DFT results

When P substituting for S in FrNa2AsS4 (I-42m) (1 in 16) is calculated with mTASK, the total magnetic moment per cell is 1.005 Bohr magnetons and the maximum atom-resolved spin moment is 0.397 Bohr magnetons.

We ran TASK on V substituting for In in Ni3In (P63/mmc) (25% V) and found that its total magnetic moment per cell is 0.056 Bohr magnetons and its maximum atom-resolved spin moment is 0.553 Bohr magnetons.

When a neutral S vacancy (VS) (site 1 of 4) in wurtz-kesterite CoLi₂S₄Sn (32-atom cell) is calculated with r2SCAN, the total magnetic moment per cell is 12 Bohr magnetons and the maximum atom-resolved spin moment is 2.413 Bohr magnetons.

We ran PBEsol on a neutral In vacancy (VIn) (site 7 of 8) in In₈P₇Sb (#160) (48-atom cell) (remark: doubtful) and found that its total magnetic moment per cell is 0.446 Bohr magnetons and its maximum atom-resolved spin moment is 0.051 Bohr magnetons.

We ran PBEsol on Si-site In (InSi) in Cu₂FeS₄Si (#31) (1 in 4) (remark: doubtful: the moment doesn't fit the electron count, so bands are partly filled on this k-mesh) and found that its total magnetic moment per cell is 16.82 Bohr magnetons and its maximum atom-resolved spin moment is 3.098 Bohr magnetons.

When a neutral H vacancy in HCoO2 (R-3m) (64-atom cell) is calculated with r2SCAN, the total magnetic moment per cell is 1 Bohr magnetons.

We ran HSE06 on Fe substituting for Ca in CaCuO2 (P4/mmm) (1 in 8) (remark: doubtful: the k-mesh, or the interpolation on it, may be too coarse) and found that its total magnetic moment per cell is 1.997 Bohr magnetons.

When Ge-site Co (CoGe) in scheelite hafnium germanate (1 in 8) is calculated with r²SCAN+rVV10, the total magnetic moment per cell is 5 Bohr magnetons and the maximum atom-resolved spin moment is 3.136 Bohr magnetons.

When a neutral Sr vacancy in Cs2SrCdCl6 (Fm-3m) (40-atom cell) is calculated with PBEsol, the total magnetic moment per cell is 1.988 Bohr magnetons and the maximum atom-resolved spin moment is 0.166 Bohr magnetons.

We ran PBEsol on a neutral Ge vacancy (VGe) (site 2 of 2) in Ga₂Ge₃N₈Zn₃ (#81) (32-atom cell) (remark: doubtful: the moment doesn't fit the electron count, so bands are partly filled on this k-mesh) and found that its total magnetic moment per cell is 2.913 Bohr magnetons and its maximum atom-resolved spin moment is 0.428 Bohr magnetons.

We ran LDA on neutral interstitial As (Asᵢ) in As₂Ba₄ClI (#10) (32-atom cell) and found that its total magnetic moment per cell is 1 Bohr magnetons and its maximum atom-resolved spin moment is 0.161 Bohr magnetons.

When Cu-site Co (CoCu) in AsCu₃S₄ (#215) (1 in 12) is calculated with r2SCAN (remark: doubtful), the total magnetic moment per cell is 2.825 Bohr magnetons.

When a neutral As vacancy (site 5 of 5) in In4Ga2PAs5 (Pmm2) (24-atom cell) is calculated with LDA (remark: doubtful), the total magnetic moment per cell is 0.000 Bohr magnetons and the maximum atom-resolved spin moment is 0.000 Bohr magnetons.

We ran rVV10 on F-site S (SF) (next to 1 As) in AsCuF₅ (#15) (1 in 20) (remark: not the ground state) and found that its total magnetic moment per cell is 3 Bohr magnetons and its maximum atom-resolved spin moment is 0.711 Bohr magnetons.

We ran PBEsol+SOC on a neutral Ge vacancy (VGe) in Ge₂N₈Si₃Zr (#44) (28-atom cell) (remark: doubtful: the moment doesn't fit the electron count, so bands are partly filled on this k-mesh) and found that its total magnetic moment per cell is 1.548 Bohr magnetons, its maximum atom-resolved spin moment is 0.386 Bohr magnetons and its largest single-atom μ_orb (magnitude) is 0.001 Bohr magnetons.

We ran PBEsol on Ge-site Zn (ZnGe) in scheelite zirconium germanate (1 in 4) and found that its total magnetic moment per cell is 2 Bohr magnetons and its maximum atom-resolved spin moment is 0.269 Bohr magnetons.